First-principles data

When an extra silver atom in CH<sub>2</sub>-bridged organosilicate glass (SiCOH) with a CH<sub>2</sub> bridge fraction of 0.25 (charge +1, mean over cells) is calculated with r2SCAN (remark: not checked against measurements; the glass is a bond-switching model), the barrier to migrate 10 Å from its lowest site is 0.74 eV.
When interstitial Sc in amorphous Si<sub>2</sub>N<sub>2</sub>O (charge +1, mean over cells) is calculated with r2SCAN (remark: not checked against measurements; a learned potential made the glass; a lower path may be missing; the guest binds to a flaw of the glass in some cells; the glass settles at the lowest site, which raises the barrier), the barrier to migrate 10 Å from its lowest site is 3.96 eV.
We ran HSE06 on r2SCAN geometries on an extra Y atom in amorphous LaAlO3 (charge +3, mean over cells) (remark: not checked against measurements; a learned potential made the glass) and found that its barrier to migrate 10 Å from its lowest site is 3.52 eV.
We ran DD-PBE0 on r2SCAN geometries on interstitial Ni in amorphous La<sub>2</sub>Si<sub>2</sub>O<sub>7</sub> (charge 0, mean over cells) (remark: not checked against measurements; a learned potential made the glass) and found that its barrier to migrate 10 Å from its lowest site is 1.93 eV.
When an Ni-atom interstitial in amorphous SiCN:H film material with hydrogen concentration of 21 at.% (charge 0, mean over cells) is calculated with r2SCAN+rVV10 on r2SCAN geometries (remark: not checked against measurements; the glass is a bond-switching model; the guest binds to a flaw of the glass in some cells), the barrier to migrate 10 Å from its lowest site is 2.34 eV.
When an excess W atom dissolved in P-doped SiO2 glass with P:Si of 1:8 (charge 0, mean over cells) is calculated with r2SCAN+rVV10 on r2SCAN geometries (remark: not checked against measurements; the glass is a bond-switching model; a lower path may be missing; an electronic state is unsure), the barrier to migrate 10 Å from its lowest site is 4.80 eV.
We ran r2SCAN on an interstitial metal atom, Mo, in organosilicate low-k dielectric (SiCOH) with [CH3]/[Si] = 2/3 (charge +1, mean over cells) (remark: not checked against measurements; the glass is a bond-switching model; a lower path may be missing) and found that its barrier to migrate 10 Å from its lowest site is 1.74 eV.
We ran r2SCAN+rVV10 on r2SCAN geometries on an extra Mg atom in amorphous ZrO2 (charge +2, mean over cells) (remark: not checked against measurements; a learned potential made the glass) and found that its barrier to migrate 10 Å from its lowest site is 3.20 eV.
When interstitial Ag in amorphous Ga<sub>2</sub>O<sub>3</sub> (charge +1, mean over cells) is calculated with r2SCAN (remark: not checked against measurements; a learned potential made the glass; a lower path may be missing), the barrier to migrate 10 Å from its lowest site is 2.71 eV.
When an extra Mg atom in amorphous La2Si2O7 (charge +2, mean over cells) is calculated with PBEsol on r2SCAN geometries (remark: not checked against measurements; a learned potential made the glass; a lower path may be missing; the glass settles at the lowest site, which raises the barrier), the barrier to migrate 10 Å from its lowest site is 2.74 eV.
We ran HSE06 on r2SCAN geometries on interstitial Ir in amorphous Si<sub>2</sub>N<sub>2</sub>O (charge 0, mean over cells) (remark: not checked against measurements; a learned potential made the glass; the guest binds to a flaw of the glass in some cells) and found that its barrier to migrate 10 Å from its lowest site is 3.59 eV.
We ran PBEsol on r2SCAN geometries on an extra Rh atom in amorphous As2Se3 (charge +1, mean over cells) (remark: the same calculation in r2SCAN missed its lab check; a learned potential made the glass; the guest binds to a flaw of the glass in some cells; a lower path may be missing) and found that its barrier to migrate 10 Å from its lowest site is 1.52 eV.
When an extra Mo atom in hydrogenated amorphous silicon nitride (SiN:H) with 20% H (charge 0, mean over cells) is calculated with r2SCAN+rVV10 on r2SCAN geometries (remark: not checked against measurements; the glass is a bond-switching model; a lower path may be missing; the glass settles at the lowest site, which raises the barrier; may be too low, as a lower state was found), the barrier to migrate 10 Å from its lowest site is 3.35 eV.
When interstitial Ir in amorphous Ta<sub>3</sub>N<sub>5</sub> (charge +1, mean over cells) is calculated with PBEsol on r2SCAN geometries (remark: not checked against measurements; a learned potential made the glass; a lower path may be missing), the barrier to migrate 10 Å from its lowest site is 2.49 eV.
When interstitial Ir in amorphous MgSiO<sub>3</sub> (charge +1, mean over cells) is calculated with DD-PBE0 on r2SCAN geometries (remark: not checked against measurements; a learned potential made the glass), the barrier to migrate 10 Å from its lowest site is 2.64 eV.
We ran DD-PBE0 on r2SCAN geometries on interstitial Ni in amorphous SnO<sub>2</sub> (charge +3, mean over cells) (remark: not checked against measurements; a learned potential made the glass; a saddle is unconfirmed; a lower path may be missing) and found that its barrier to migrate 10 Å from its lowest site is 3.11 eV.
We ran r2SCAN+rVV10 on r2SCAN geometries on an extra Zr atom in amorphous Si3N4 (charge 0, mean over cells) (remark: not checked against measurements; a learned potential made the glass; an electronic state is unsure; the guest binds to a flaw of the glass in some cells; a lower path may be missing) and found that its barrier to migrate 10 Å from its lowest site is 5.39 eV.
We ran r2SCAN on interstitial Ag in amorphous GeSe<sub>2</sub> (charge +1, mean over cells) (remark: not checked against measurements; a learned potential made the glass; the guest binds to a flaw of the glass in some cells) and found that its barrier to migrate 10 Å from its lowest site is 0.62 eV.
When interstitial Co in amorphous Hf<sub>2</sub>Si<sub>2</sub>O<sub>5</sub>N<sub>2</sub> (charge 0, mean over cells) is calculated with r2SCAN (remark: not checked against measurements; a learned potential made the glass), the barrier to migrate 10 Å from its lowest site is 1.83 eV.
We ran r2SCAN on an extra cadmium atom in porous organosilicate glass (SiCOH) with a 2:3 methyl-to-Si ratio (charge 0, mean over cells) (remark: not checked against measurements; the glass is a bond-switching model) and found that its barrier to migrate 10 Å from its lowest site is 0.09 eV.
We ran DD-PBE0 on r2SCAN geometries on an extra iridium atom in CH<sub>2</sub>-bridged organosilicate glass (SiCOH) with a CH<sub>2</sub> bridge fraction of 0.25 (charge +1, mean over cells) (remark: not checked against measurements; the glass is a bond-switching model; a saddle is unconfirmed; a lower path may be missing) and found that its barrier to migrate 10 Å from its lowest site is 3.66 eV.
We ran HSE06 on r2SCAN geometries on an extra Y atom in amorphous Si2N2O (charge +1, mean over cells) (remark: not checked against measurements; a learned potential made the glass; the guest binds to a flaw of the glass in some cells; a lower path may be missing; the glass settles at the lowest site, which raises the barrier) and found that its barrier to migrate 10 Å from its lowest site is 4.83 eV.
We ran PBEsol on r2SCAN geometries on an extra W atom in OSG (SiCOH) with a methyl group on every Si (charge 0, mean over cells) (remark: not checked against measurements; the glass is a bond-switching model; a saddle is unconfirmed; a lower path may be missing; an electronic state is unsure) and found that its barrier to migrate 10 Å from its lowest site is 4.13 eV.
When interstitial Co in amorphous TiSi<sub>2</sub>O<sub>6</sub> (charge +2, mean over cells) is calculated with PBEsol on r2SCAN geometries (remark: not checked against measurements; a learned potential made the glass), the barrier to migrate 10 Å from its lowest site is 1.38 eV.